DFT results

Task: estimate the harmonic transition-state theory on rev-vdW-DF2 result for Mo((CH₃)₃CN)(NH₃)* dissociation to Mo(NH₃)* + (CH₃)₃CN* on β-Mo₂N(001) (Mo/N-terminated) (remark: this method missed its lab check on barriers; the program warned about an electronic state; the barrier may be too low, as DFT didn't follow the whole path).
Answer: log10 of the forward rate constant in s⁻¹ at 200 °C 3.5, log10 of the forward rate constant in s⁻¹ at 300 °C 5.3, log10 of the forward rate constant in s⁻¹ at 400 °C 6.6 and log10 of the reverse rate coefficient in s⁻¹ per surface site at 300 °C, for unit coverages of the reacting species 5.2

Q: What does ωB97M-V//r2SCAN+rVV10 give for the reaction O-H* + Ir(acac)3 → O-Ir(acac)2* + Hacac (first ligand exchange) on hydroxylated α-Al₂O₃ substrate, (0001) face, bridging OH site density 15.3 nm⁻² (lateral cell area of 1.37 nm²) (remark: r2SCAN+rVV10 missed its lab check on barriers; a higher saddle may lie on the way; crowded by its periodic images)?
A: The activation energy with respect to the adsorbed reactant is 1.36 eV and the reverse barrier from the adsorbed products is 0.02 eV.

Q: What does B2GP-PLYP-D3(BJ)//ωB97X-D3(BJ) give for SbH(g) + e⁻ → Sb⁻(g) + H(g) (remark: not checked against measurements)?
A: The 0 K thermochemical limit for the reaction is 1.44 eV.

Q: What does r2SCAN+rVV10 give for the reaction F* + SiF3* → SiF4 (ligand's removal by a reducing agent's fragment; following SiF4 → SiF3* + F*; the grafted Si is bonded to three Mo of the surface) on unpassivated Mo(110) surface (lateral cell area of 1.12 nm²) (remark: not checked against measurements; a higher saddle may lie on the way)?
A: The reaction barrier is 0.72 eV, the reverse barrier from the adsorbed products is 0.12 eV and the overall barrier height, largest energy difference between any state and a later, higher one, counting desorption is 1.46 eV.

Q: What does ωB97X-D3(BJ) give for the reaction of Ir(CH₂CHCH₂)(CO)₃ with HCl to form IrCl(CO)₃ and CH₃CHCH₂ in the gas phase?
A: The new Ir–Cl bond length in the first product is 2.33 Å, the Ir-Cl Mayer BO (bond formed, product 1) is 0.75, the Hirshfeld charge q(Ir) in the first product is 0.00 e, the newly formed H–C bond distance in product 2 is 1.10 Å and the H-C Mayer BO (bond formed, product 2) is 0.96.

Task: estimate the r2SCAN+rVV10 result for the band of the symmetric Si-N stretch of N bonded to two C and Si (one mode per cell) at the reacting site after the step O-H* + SiMe2(NMe2)2 → O-SiMe(NMe2)2* + CH4 on α-cristobalite SiO₂(101) slab bearing 4.9 single silanols (≡Si-OH) per square nanometer of surface (A_cell = 1.6 nm²) (remark: the product may have lower forms; less sure, as it couples to atoms that were held).
Answer: share of the assigned vibration in the band 29 %

Q: What does rev-vdW-DF2//r2SCAN+rVV10 give for Hf(NMe2)4 adsorbed on bare monoclinic HfO2(001) (coverage 0.95 × 10¹⁴ cm⁻², molecular state) (remark: not checked against measurements; partly dissociated, with a bond stretched by over 18%; the clean slab may have lower forms)?
A: The ΔE_ads (negative means binding) is -4.35 eV.

Task: estimate the binary-encounter-Bethe (BEB) theory on Hartree-Fock orbitals with an ωB97M-V threshold result for gaseous Co(allyl) (name: (allyl)cobalt) (remark: not checked against measurements; its ionization threshold is unsure; Hartree-Fock's electronic state may differ from DFT's).
Answer: total cross section for ionization by electron impact at 8 eV 0.245 Å², total cross section for ionization by electron impact at 10 eV 0.821 Å², total cross section for ionization by electron impact at 12 eV 1.42 Å², total cross section for ionization by electron impact at 15 eV 2.62 Å², total cross section for ionization by electron impact at 20 eV 4.79 Å² and total cross section for ionization by electron impact at 30 eV 7.91 Å²

Q: What does ωB97M-V/SMD//B3LYP-D4 with 12 explicit outer waters give for the reaction of [Au(H₂O)₄]³⁺ with NH₃ in water to yield [Au(NH₃)(H₂O)₃]³⁺ and H₂O (remark: this method missed its lab check; the method's mean absolute error on like measurements is 1.8 log units)?
A: The log10 of the association constant at 25 °C is 14.7 and the standard reaction Gibbs energy at 25 °C is -83.8 kJ/mol.

Task: estimate the DFT-PBEsol result for polar orthorhombic ZrO₂ with Ce substituting for 6.25% of the cations ((001) film, 0% biaxial strain, Zr₃₀Ce₂O₆₄ SQS cell, homogeneous polarization switching via Pbcm with O crossing the cation planes) (remark: not checked against measurements).
Answer: transition-state energy for polarization switching, relative to the initial polar state 137.5 meV per formula unit, total energy change on polarization reversal with the dopant configuration frozen -0.1 meV per formula unit and ½ΔP on switching, c-axis component 68.4 μC cm⁻²

Q: What does HISS give for N on O's site in amorphous In-Ga-Zn oxide (In:Ga:Zn = 4:2:3) (at an O site originally bonded to Zn at 1.90 Å, In at 2.05 Å, In at 2.19 Å) (remark: a learned potential made the glass; not checked against measurements, and a related check on crystals missed; one site in one model; may include the glass's own relaxation)?
A: The charge-state transition level (+1/−1) under the CBM is 1.00 eV and the charge-state transition level (+1/−1) referenced to the VBM is 2.12 eV.

Task: estimate the DFT-r2SCAN result for one oxygen atom introduced into the amorphous Ta₅₀Si₂₀N₃₀ structure (top of the lowest-barrier long-range migration path in one cell, tantalum neighbors at 2.02, 2.17 and 2.27 Å) (remark: a learned potential made the glass; no mode is imaginary here, as the unstable one also moves the host).
Answer: oxygen vibrational wavenumber in the fixed host (lowest of three modes) 190 cm-1, O local vibrational mode (LVM) frequency (middle of three, fixed host) 413 cm-1 and highest of the three local vibrational mode (LVM) frequencies of O in the frozen host 457 cm-1